DFT results

With r2SCAN + Boltzmann transport, we obtain for delafossite platinum cobaltate (remark: this method missed its lab check) a ρ_ph along the a axis at 673 K of 5.75 μΩ·cm, a c-axis phonon-limited resistivity at 673 K of 9170 μΩ·cm and a phonon-limited electrical resistivity at 673 K, averaged over directions of 8.62 μΩ·cm.